{"formula": "MgNi2Sn2", "sg": "Pmmn", "xc": "DFT-r2SCAN", "g(EF) [per eV per atom]": 0.38}
{"formula": "Ge2LiPr", "sg": "#62", "xc": "DFT-r2SCAN", "g(EF) [per eV per atom]": 0.27}